Simulation summary

Compound & Space group & Method & Result \\
\hline
CaSbO₂I & P2₁/m & r²SCAN shifted to the HSE06 gap & lowest photon energy with direct absorption coefficient α_dir ≥ 1 μm⁻¹ 4.27 eV; calculated energy difference ΔE (absorption onset minus band gap) 0.71 eV; lowest photon energy with direct absorption coefficient α_dir ≥ 10 μm⁻¹ 4.35 eV; absorption coefficient at 589 nm from direct transitions 0.00 per μm; ideal solar conversion efficiency of a 0.5 micron thick PV cell without phonon-assisted absorption 0.0 % \\
Nb₃Ta₆Te₂S₃ & P2₁/m & r²SCAN & calculated bandgap energy 0.00 eV \\
CrLi₉N₅ & P1̄ & r²SCAN & electron effective mass 6.50 m_e \\
Au₃PtLa₄ & Pmm2 & r²SCAN & lightness (L*) 77; CIE a* 4; CIELAB yellow-blue coordinate b* 17; CIELAB chroma 17 \\